First-principles data

amorphous Ga-Zn oxide (Ga:Zn = 5:1), O atom (neighbours Ga at 1.94 Å (which has 4 O), Ga at 1.97 Å (5 O), Ga at 2.07 Å (5 O); 2.23 Å from the defect) at an O vacancy holding one H (charge +1; as H on metal; the missing O was bonded to 3 Ga; nearest metals Ga at 1.8 Å, Ga at 1.8 Å, Ga at 2.0 Å, Zn at 2.9 Å and Ga at 3.0 Å)
functional: r²SCAN ΔSCF
remark: not checked against measurements; a learned potential made the glass; without the cell's charged background, about 0.2 eV higher per unit of positive charge
core-level O 1s binding-energy shift (relative to its element's mean in the defect-free film): -0.15 eV

Rh2Si (100) surface (space group Pnma), Co2Si-type structure, axes b < a < c, 16.4 Å slab, relaxed in the 1×1 cell, cut between atomic planes 0.72 Å apart, with Rh outermost on both sides, on one of the slab's two faces, for the Si atom 0.89 Å below the outermost atom
functional: r²SCAN
outward displacement from the bulk site: 0.48 Å
lateral displacement from the bulk site: 0.07 Å
Bader charge: 0.88 e
shortest Si-Rh distance: 2.402 Å

m-zirconium(IV) oxide, magnesium–vacancy complex (Mg_Zr–V_O), charge +1, spin 1/2, on the O site with 3 Zr at a mean 2.09 Å, about C1 symmetry, nucleus: Zr with 7 O at 2.04 to 2.28 Å, 4.64 Å from the atom with the most spin
functional: HSE
remark: this charge is never the stable one
quadrupole coupling eQVzz/h of ⁹¹Zr: -24.4 MHz
field-gradient asymmetry η: 0.37
net spin on the atom (in its Voronoi cell): 0.002 electrons
net p spin on the atom (in its PAW sphere): 0.001 electrons
net d spin on the atom (in its PAW sphere): 0.001 electrons

Cl-terminated Si0.5Ge0.5(100)-(2×1) surface with one Cl per dimer atom, etch step Cl2(g) → Cl (held as an anion, near the surface but with no covalent bond to it) + Cl (on the site's own Ge and its neighbour Si), with the surface's Ge-Si (the named bond) parted (the first reaction of Cl2 near the Ge-Si dimer bond of (*Si)2(*SiCl)GeCl), near the site: one Si atom starts bonded to Cl at 2.04, Ge at 2.38, Ge at 2.39, Ge at 2.46 Å, 1.22 nm² cell
functional: transition-state theory on HSE06-D3(BJ)//r²SCAN+rVV10
remark: r2SCAN+rVV10 missed its lab check on barriers; another bond may react more easily; one random arrangement of the alloy
log10 of the rate of crossing the barrier in s⁻¹ (from the gas at 1 Torr, per free site, 25 °C): -6.3
log10 of the rate of crossing the barrier in s⁻¹ (from the gas at 1 Torr, per free site, 250 °C): -2.6
log10 of the rate of crossing the barrier in s⁻¹ (from the gas at 1 Torr, per free site, 600 °C): -0.4
log10 of the rate constant of crossing the barrier in s⁻¹ (from the adsorbed state, 25 °C): 0.3
log10 of the rate constant of crossing the barrier in s⁻¹ (from the adsorbed state, 250 °C): 5.2

Sn-substituted ZrO2 (monoclinic, P21/c) with a Sn cation fraction of 6.25%, clamped to the polar phase's (111) plane at -2% biaxial strain, in its own lowest orientation, one quasi-random Zr30Sn2O64 cell
functional: r²SCAN+rVV10
remark: the monoclinic phase is strongly distorted
volume per cation site: 34.79 Å³
mean in-plane stress (positive if tensile): -3.1 GPa

bare TiN(100), O atom (bonded to S, and to Ti of the surface) of intact adsorbed SOCl2, coverage 0.86 per nm²
functional: r²SCAN ΔSCF on r²SCAN+rVV10 geometries
remark: not checked against measurements; partly dissociated, with a bond stretched by over 18%; at best metastable, as a reacted form is lower
core-level O 1s binding-energy shift (relative to O bonded to S in gaseous SOCl2, after adding the adsorbate-free surface's work function): -5.21 eV
initial-state part of the O 1s shift (relative to O bonded to S in gaseous SOCl2, after adding the adsorbate-free surface's work function): -2.29 eV
final-state (screening) part of the O 1s shift (relative to O bonded to S in gaseous SOCl2, after adding the adsorbate-free surface's work function): -2.92 eV

amorphous phase of In-Ga-Zn-O with 5:1:6 cation stoichiometry, O atom (bonded to 1 In, 1 Ga and 1 Zn; 2.95 Å from the defect) at an O vacancy holding two H (charge +2; as one H on metal and a hydroxyl; the missing O was bonded to 4 Zn; nearest metals Zn at 1.9 Å, Zn at 1.9 Å, Zn at 2.0 Å, Zn at 2.0 Å and Ga at 3.6 Å)
functional: HSE06 on r²SCAN geometries
remark: such values missed their lab check; a learned potential made the glass
quadrupole coupling C_Q of ¹⁷O: 4.89 MHz

O vacancy with added S near the amorphous La2O3/amorphous SiO2 interface, 1.8 Å into the amorphous La2O3 from interface 1
functional: HSE
remark: one site in one model; the defect moves or rebonds away from this site; its depth differs with its charge
net spin moment (charge state +3): 1 μB
length of the S atom's shortest bond, to O (charge state +3): 1.580 Å
intrinsic atomic orbital (IAO) charge of the S atom (charge state +3): 0.39 e
largest Hirshfeld spin of one atom, on S (charge state +3): 0.59 μB

amorphous-phase ZrF4, ligand transfer F* + SiHCl(CH3)2 → Cl* + SiHF(CH3)2, which hands Cl to a top Zr atom (originally bonded to 6 F), 1.39 nm² cell
functional: r²SCAN+rVV10
remark: one site of one small amorphous model
zero-point correction to the activation barrier (from the adsorbed state): 0.00 eV
zero-point correction to the transition-state energy (relative to the separated reactants): 0.04 eV
zero-point correction to the adsorption energy before reaction: 0.03 eV
zero-point correction to the reaction energy (from the separated reactants to the separated products): 0.00 eV

unsupported 4-cation-layer Hf0.5Zr0.5O2 (110) slab cleaved from the centrosymmetric orthorhombic Pbcn phase, indexed on a 5.0 × 5.7 × 5.2 Å cell, Hf and Zr in alternate planes, with 3 H2O taken up on each face per 39 Å² cell
functional: r²SCAN on r²SCAN+rVV10 geometries
remark: not checked against measurements; it may have no barrier to the lower form; some molecules are loosely bound and turn easily; sensitive to the arrangement of H; only metastable
magnitude of the difference between its faces' vacuum levels: 0.56 eV

bare Ir(111), ordered monolayer of the thiol C2H6S (R-SH → RS* + ½ H2, R = ethyl), 4.49 molecules per nm², 2 per cell
functional: optB88-vdW on rev-vdW-DF2 geometries
remark: not checked against measurements; a thicker slab probably binds a little more strongly
reaction energy per molecule (from the uncoated surface and the gas, negative if favourable): -1.77 eV

amorphous ternary oxide containing gallium and zinc in a mole ratio of 2 to 1, O atom (bonded to 2 Ga and 1 Zn at 1.84 to 1.95 Å), defect-free, quenched sample 3
functional: r²SCAN with semicore states
remark: such values missed their lab check; a learned potential made the glass
quadrupole coupling C_Q of ¹⁷O: 5.15 MHz